Computed values

Within DD-RSH-CAM + a hydrogenic model with r²SCAN's band mass, Zr on Ga's site in ZnInGaO4 (space group R3m) (remark: less sure for a partly filled d or f shell; the host's gap may be too wide; this method missed its lab check) is found to have a transition level above valence band (+1/0) of 4.44 eV and a transition level below conduction band (+1/0) of 0.03 eV.
Within r²SCAN+rVV10, tetrakis(dimethylamido)hafnium adsorbed on a full inhibitor layer of 1,3-dimethylimidazol-2-ylidene (bound by IMe + H* → C5H9N2*; 0.7 per nm²) on amorphous SiO2 with 4.1 OH per nm² (1.45 nm² cell) (remark: not checked against measurements; includes a rearrangement of the surface; one patch of a glass that a learned potential made; the slab has a lower form) is found to have a molecular adsorption energy (negative if bound) of -1.41 eV.